Simulation summary

r²SCAN ΔSCF on r²SCAN+rVV10 geometries gives a C atom (bonded to 2 H, C and Ru; one of 2 alike) of intact adsorbed tricarbonyl(2,3-dimethylbutadiene)ruthenium on bare Mo(110) slab (coverage 0.89 per nm²) (remark: not checked against measurements; at best metastable, as a reacted form is lower) a core-level C 1s binding-energy shift (relative to C bonded to 2 H, C and Ru in gaseous Ru(dmbd)(CO)3, after adding the adsorbate-free surface's work function) of -1.51 eV, an initial-state part of the C 1s shift (relative to C bonded to 2 H, C and Ru in gaseous Ru(dmbd)(CO)3, after adding the adsorbate-free surface's work function) of 0.55 eV and a final-state (screening) part of the C 1s shift (relative to C bonded to 2 H, C and Ru in gaseous Ru(dmbd)(CO)3, after adding the adsorbate-free surface's work function) of -2.06 eV.

HSE06 ΔSCF on r²SCAN+rVV10 geometries gives a C atom (bonded to 3 H and Al, and to Hf of the surface) of intact adsorbed AlMe2(OiPr) on hydroxylated monoclinic HfO2(-111), with 2.3 terminal OH and 2.3 bridging OH per nm² (coverage 0.76 per nm²) (remark: not checked against measurements) a shift in C 1s binding energy from that of C bonded to 3 H and Al in dimethylaluminum isopropoxide (DMAI) vapor of -1.50 eV.

PBEsol ΔSCF on r²SCAN+rVV10 geometries gives a C atom (in C9H15Pt; bonded to H, 2 C and Pt, and to Ru of the surface; C-C 1.46 to 1.48 Å, C-Pt 2.41 Å, C-surface Ru 2.32 Å; one of 2 alike) of the adsorbed product of the step Pt(MeCp)Me3 → C9H15Pt* + H* (Pt(MeCp)Me3 dissociates at a C-H bond of the ring's methyl) on bare Ru(0001) slab (coverage 0.99 per nm²) (remark: not checked against measurements; the product may have lower forms) a core-level C 1s binding-energy shift (relative to C bonded to H, 2 C and Pt in gaseous Pt(MeCp)Me3, 1.43, 1.43 and 2.33 Å from its heavy neighbours, after adding the adsorbate-free surface's work function) of 0.16 eV.

PBEsol ΔSCF on r²SCAN+rVV10 geometries gives a C atom (in C4H12HfO4; bonded to 3 H and O; C-O 1.45 Å) of reacted Hf(OMe)4 (split into C3H9HfO3 (on O) and CH3O (on Si)) on amorphous SiO2 with 4.1 F atoms/nm² (coverage 0.69 per nm²) (remark: not checked against measurements; one small patch, and a learned potential made the glass; the surface is metastable, as it has a lower form; other products may be lower) a C 1s BE shift referenced to C with 3 H and one O as bonded neighbours in Hf(OMe)4 vapour of 0.14 eV.